DFT results

Task: estimate the transition-state theory on r²SCAN+rVV10 with PBEsol's prefactor result for a lone S ad-atom on W(211) (remark: this method missed its lab check on barriers; the program warned about an electronic state; the slab's magnetism may be an artefact).
Answer: single-path hopping rate in the second most favorable direction at 25 °C 160000 s⁻¹, single-path hopping rate in the second most favorable direction at 100 °C 5.7e+06 s⁻¹, single-path hopping rate in the second most favorable direction at 250 °C 3.4e+08 s⁻¹ and single-path hopping rate in the second most favorable direction at 400 °C 3.2e+09 s⁻¹

Q: What does transition-state theory on r²SCAN+rVV10 give for a single hydrogen atom supported on bare m-ZrO2(-111) (remark: this method missed its lab check on barriers; it may desorb before it hops; the saddle lies beneath the surface; may depend on the cell and k-mesh)?
A: The single-path hopping rate in the second most favorable direction at 25 °C is 4.8e-20 s⁻¹, the single-path hopping rate in the second most favorable direction at 100 °C is 1.5e-13 s⁻¹, the single-path hopping rate in the second most favorable direction at 250 °C is 3.8e-06 s⁻¹ and the single-path hopping rate in the second most favorable direction at 400 °C is 0.047 s⁻¹.

Q: What does transition-state theory on HSE06//r²SCAN+rVV10 with r²SCAN+rVV10's prefactor give for a single Al adatom on bare GaAs(110) (remark: the same calculation in r2SCAN+rVV10 missed its lab check on barriers)?
A: The single-path hopping rate in the second most favorable direction at 25 °C is 7.7 s⁻¹, the single-path hopping rate in the second most favorable direction at 100 °C is 1800 s⁻¹, the single-path hopping rate in the second most favorable direction at 250 °C is 890000 s⁻¹ and the single-path hopping rate in the second most favorable direction at 400 °C is 2.8e+07 s⁻¹.

Q: What does transition-state theory on RPBE with r²SCAN+rVV10's prefactor give for a lone W ad-atom on Ag(110) (remark: the same calculation in r2SCAN+rVV10 missed its lab check on barriers; the adatom is metastable, as it's lower once it enters or rearranges the surface)?
A: The single-path hopping rate in the second most favorable direction at 25 °C is 9.6e-08 s⁻¹, the single-path hopping rate in the second most favorable direction at 100 °C is 0.00076 s⁻¹, the single-path hopping rate in the second most favorable direction at 250 °C is 21 s⁻¹ and the single-path hopping rate in the second most favorable direction at 400 °C is 6200 s⁻¹.